Calculated properties

Task: estimate the r2SCAN meta-GGA result for Zn solute in CoSi2 (Fm-3m) (chemical potentials bounded by the elemental phases or spontaneous vacancy formation, competing compounds not considered) (remark: this method missed its lab check; this route is in doubt).
Answer: equilibrium activation energy Q for diffusion via Si vacancies in the Co-rich limit, measured from its lowest-energy site 3.04 eV and equilibrium activation energy Q for diffusion via Si vacancies in the Si-rich limit, measured from its lowest-energy site 4.25 eV